First-principles data

1. SrCa2Au4 (space group Immm, no. 71): r2SCAN calculated band gap with spin-orbit coupling 0.00 eV
2. Mg5Ni4Cu (space group P4/mmm, no. 123): r2SCAN bulk modulus 92 GPa
3. SrMg3Pd2 (space group P6/mmm, no. 191): r2SCAN absorption of a small sphere in water (400 to 700 nm) 40 μm²/μm³, absorption of a small sphere in water (700 to 1350 nm) 3.5 μm²/μm³
4. YZnSn2 (space group P4/mmm, no. 123): r2SCAN states at Fermi level with spin-orbit coupling 0.47 per eV per atom